| crystal | space group | method | result |
|---|---|---|---|
| Ba3SiO3 | P4/nbm | DFT (r2SCAN) | calculated energy gap 0.87 eV |
| CoNi2P | I-4 | DFT (PBE) | calculated energy gap 0.00 eV |
| Fe2SeS3 | Pc | r2SCAN+rVV10 | atomic volume 14.1 Å³/atom |
| CsCuPd2S4 | Cmmm | DFT (r2SCAN) | net magnetic moment μ 0.00 μ_B/atom |
| NaZr2TiF11 | C2/m | DFT (r2SCAN) | atomic volume 14.7 Å³/atom |
| Pb2GaTaO6 | Fm-3m | hybrid DFT (HSE06) | calculated energy gap 3.81 eV |
| K4NiO4 | I-4 | DFT (r2SCAN) | ΔHf -1.19 eV atom⁻¹ |
| CaLaF5 | I41md | hybrid DFT (HSE06) | calculated direct band gap 9.10 eV |